First-principles data

Crystal	Space group	System	Functional	Remark	Result
orthorhombic In3 Pb1 Ru2	Fmmm	-	optB86b-vdW	-	density of states within about 0.4 eV of the Fermi energy 0.595 states/eV per atom
tetragonal Nb3 Ti4	I4/mmm	(110) surface, thickness t = 11.5 Å	HSE06	-	density of states within about 0.2 eV of the Fermi energy 1.107 states/eV per atom
hexagonal Ge2 Nb3 Si1 Ti3	P-62m	(10-10) surface, thickness t = 11.8 Å	PET-OMAD-S (machine-learned potential)	-	surface energy per unit area 2.26 J m⁻²
trigonal Hf5 S3 Se5 Te2	P3m1	neutral sulfur on the selenium site (S_Se) (site 5 of 5), 45-atom cell, μi = μi(pure element)	rev-vdW-DF2	doubtful: it includes the strain energy of another functional's geometry	formation energy -0.51 eV
monoclinic Pt3 S5 Te1	Cm	-	HSE06+D3(BJ)	doubtful	calculated energy band gap 0.36 eV
orthorhombic I3 La1	Cmcm	two-dimensional crystal, 1L	r²SCAN+D4	-	CBM depth below vacuum 3.76 eV
monoclinic O5 Pb3 Ti1	P21	-	PBEsol	-	K0 22 GPa
orthorhombic Sn1 Y6 Zn5	Immm	scandium-for-yttrium substitution (Sc_Y) (next to 1 Sn, 6 Y and 7 Zn), Sc doping level: 16.7%	r²SCAN+D3(BJ)	-	density of states within about 0.4 eV of the Fermi energy 0.643 states/eV per atom